DFT results

With DFT-r2SCAN, we obtain for Ni5PtW2 in P-4m2, tetragonal (far pair) (remark: doubtful: the average over energy may be far from the value at the Fermi level itself, and can even change the other way) a density of states within about 0.4 eV of the Fermi level of 0.364 states/eV per atom.

Calculations on Co2Nb3Rh in Cm, monoclinic with GAM yield a density of states within about 0.4 eV of the Fermi level of 1.126 states/eV per atom.

With DFT-HSE06, we obtain for the point defect Vac_Mo (q = 0) (site 2 of 3) in C2Ga2Mo3V in P3m1, trigonal (32-atom cell) (remark: doubtful: the average over energy may be far from the value at the Fermi level itself, and can even change the other way) a density of states within about 0.4 eV of the Fermi level of 0.419 states/eV per atom.

With DFT-HSE06, we obtain for Hf4Ta11NbC12 in R3m a density of states within about 0.4 eV of the Fermi level of 0.323 states/eV per atom.

With DFT-r2SCAN, we obtain for the point defect V_La (q = 0) (9-fold site) in La3N6W2 in I4/mmm, tetragonal (33-atom cell) a density of states within about 0.4 eV of the Fermi level of 0.295 states/eV per atom.

With DFT-PBEsol, we obtain for the point defect Fe_Cu in CuMg2Ni in Fm-3m, cubic (1 in 8) a density of states within about 0.4 eV of the Fermi level of 0.534 states/eV per atom, a spin polarisation near the Fermi level of -18.75 %, a net spin moment of the cell of 2.553 μB and a largest spin moment on one atom of 2.339 μB.

Calculations on As substituting for P (4-fold site) in Sr2Cu4GeP3 in P-4m2 (1 in 12) with DFT-r2SCAN yield a density of states within about 0.4 eV of the Fermi level of 0.291 states/eV per atom.

With DFT-r2SCAN, we obtain for the point defect Nb_Ti in SnTiV2 in P42/mmc, tetragonal (12.5% Nb) (remark: doubtful: the cells may differ in a second way, such as a distortion that only some of them made, so their differences needn't come from the stated change) a density of states within about 0.4 eV of the Fermi level of 1.272 states/eV per atom.

With DFT-HSE06, we obtain for Fe substituting for Pt (next to 6 Se) in Sn2Pt2S3Se5 in P3m1 (1 in 6) a density of states within about 0.4 eV of the Fermi level of 0.114 states/eV per atom, a spin polarisation near the Fermi level of 3.58 %, a net spin moment of the cell of 0.580 μB and a largest spin moment on one atom of 1.478 μB.

Calculations on the point defect Zn_Si (site 1 of 3) in Co3Ni2Si10 in I4/mmm, tetragonal (5% Zn) with SOGGA yield a density of states within about 0.4 eV of the Fermi level of 0.276 states/eV per atom.

Calculations on the point defect Ga_Al in AlSnV6 in Pm-3, cubic (1 in 4) with DFT-PBEsol yield a density of states within about 0.4 eV of the Fermi level of 1.391 states/eV per atom, a spin polarisation near the Fermi level of -6.63 %, a net spin moment of the cell of 5.162 μB and a largest spin moment on one atom of 0.167 μB.

Calculations on the point defect V_In (q = 0) (site 1 of 2) in Cu4In2ScTi in P4/mmm, tetragonal (32-atom cell) with MS-B86bl yield a density of states within about 0.4 eV of the Fermi level of 0.416 states/eV per atom.

With BEEF-vdW, we obtain for the point defect V_Sc (q = 0) (next to 1 B and 5 Cl) in BBrCl4Sc4 in C2/m, monoclinic (30-atom cell) a density of states within about 0.4 eV of the Fermi level of 0.316 states/eV per atom.

Calculations on SnTe4Y5 in I4/m, tetragonal with r²SCAN+SOC yield a density of states within about 0.4 eV of the Fermi level of 0.464 states/eV per atom.

Calculations on the point defect V_Al (q = 0) (5-fold site) in Ag4Al3Sr2Zn in P-4m2, tetragonal (40-atom cell) with DFT-HSE06 yield a density of states within about 0.4 eV of the Fermi level of 0.449 states/eV per atom.

Calculations on the point defect V_Ga (q = 0) in GaIr7 in Fm-3m, cubic (32-atom cell) with OFR2 (remark: doubtful) yield a density of states within about 0.4 eV of the Fermi level of 0.848 states/eV per atom.

Calculations on the point defect Cl_O (site 3 of 3) in Ag9Ge2IO8 in C2/m, monoclinic (1 in 16) with DFT-r2SCAN yield a density of states within about 0.4 eV of the Fermi level of 0.053 states/eV per atom.

With DFT-r2SCAN, we obtain for FeGaGe in Fddd, orthorhombic a density of states within about 0.4 eV of the Fermi level of 0.422 states/eV per atom, a spin polarisation near the Fermi level of -14.18 % and a largest spin moment on one atom of 1.802 μB.

With DFT-PBEsol, we obtain for the point defect V_Ru (q = 0) in Rh2Ru in P-3m1, trigonal (27-atom cell) a density of states within about 0.4 eV of the Fermi level of 1.157 states/eV per atom.

Calculations on Ti substituting for Zr in ZrMnFeP2 in I-4m2 (1 in 5) with r²SCAN+SOC yield a density of states within about 0.4 eV of the Fermi level of 0.563 states/eV per atom.

With DFT-HSE06, we obtain for the point defect Ag_Nb in Nb3S4 in P63/m, hexagonal (1 in 12) a density of states within about 0.4 eV of the Fermi level of 0.262 states/eV per atom.

With r²SCAN+SOC, we obtain for a neutral La vacancy in La2Pd2Cu in Immm (40-atom cell) a density of states within about 0.4 eV of the Fermi level of 0.697 states/eV per atom.

With HSE06+D3(BJ), we obtain for the point defect As_i (q = 0) in As4Te3 in C2/m, monoclinic (42-atom cell) a density of states within about 0.4 eV of the Fermi level of 0.259 states/eV per atom.

Calculations on CsS2Yb in P63/mmc, hexagonal with r²SCAN+SOC yield a density of states within about 0.4 eV of the Fermi level of 2.317 states/eV per atom.

Calculations on the point defect Cd_In (site 4 of 5) in Ag9In5 in P3m1, trigonal (20% Cd) with DFT-HSE06 yield a density of states within about 0.4 eV of the Fermi level of 0.273 states/eV per atom.

With optB88-vdW, we obtain for CaPtRuSi2 in I-4m2, tetragonal a density of states within about 0.4 eV of the Fermi level of 0.342 states/eV per atom.

With HISS, we obtain for the point defect Sc_Cu (q = 0) in Cu4P2Sc in P42/mnm, tetragonal (28-atom cell) a density of states within about 0.4 eV of the Fermi level of 0.187 states/eV per atom.

Calculations on the point defect N_C (site 2 of 2) in C3STi4 in P63/mmc, hexagonal (5.56% N) with DFT-r2SCAN yield a density of states within about 0.4 eV of the Fermi level of 0.308 states/eV per atom.

With DFT-PBEsol, we obtain for the point defect In_Al in AgAl in Fd-3m, cubic (1 in 16) a density of states within about 0.4 eV of the Fermi level of 0.349 states/eV per atom.

With rMS-RPBEl, we obtain for Al6Ga2Sr in P4/mmm, tetragonal a density of states within about 0.4 eV of the Fermi level of 0.410 states/eV per atom.

With DFT-r2SCAN, we obtain for Cu3Pd4V in Pmma, orthorhombic a density of states within about 0.4 eV of the Fermi level of 0.732 states/eV per atom.

Calculations on IrNiSrZn in R3m, rhombohedral with r²SCAN+rVV10 yield a density of states within about 0.4 eV of the Fermi level of 0.593 states/eV per atom.